First-principles data

According to r2SCAN on HSE06 geometries, the Ga_{Al}-Hf_{Al} complex in alpha-alumina (charge 0, spin 1/2, about C3 symmetry, nucleus: O with 2 Al at 1.80 Å and 1 Hf at 2.04 Å, 2.42 Å from the atom with the most spin, mean of 3 alike) (remark: this charge is never the stable one) has a ¹⁷O quadrupolar coupling constant C_Q of -2.85 MHz and a ∫(ρ↑ − ρ↓) dV over the atom's Voronoi cell of 0.102 electrons. At the r2SCAN on HSE06 geometries level, the In_{Hf}-Ta_{Hf} complex in m-hafnium oxide (charge +1, spin 1/2, about C1 symmetry, nucleus: O with 2 Hf at 2.14 to 2.23 Å and 1 In at 2.20 Å, with the most spin) shows a ¹⁷O quadrupolar coupling constant C_Q of -11.3 MHz and a ∫(ρ↑ − ρ↓) dV over the atom's Voronoi cell of 0.695 electrons.